DFT results

With r2SCAN meta-GGA, we obtain for Mg substituting for Cu at the Σ5 (310)[001] symmetric tilt grain boundary in θ-CuAl2 (GB solute coverage = 1.1 atoms nm⁻²) (remark: may include another fault beside the boundary) a shortest magnesium-copper distance of 2.42 Å, a shortest magnesium-aluminum distance of 2.72 Å, a Bader-analysis charge state of the magnesium solute (negative = electrons gained) of 1.53 e and an expansion normal to the boundary relative to the clean boundary of 0.08 Å.